Task: estimate the optB88-vdW//rev-vdW-DF2 result for the formation of C* and OH* from CH* and O* on the Mo(110) facet (remark: not checked against measurements).
Answer: reaction energy with each species adsorbed separately 1.16 eV

Task: estimate the optB88-vdW//r2SCAN+rVV10 result for the reaction HfCl4 → HfCl3* + Cl* at a full inhibitor layer of isopropanol (bound by iPrOH → C3H7O* + ½ H2; 3.8 per nm²), less one molecule per cell, on Ru (0001), bare (1.57 nm² periodic slab model) (remark: not checked against measurements; the inhibitors move aside, over an unknown barrier).
Answer: ΔE, separated reactants → adsorbed products -1.82 eV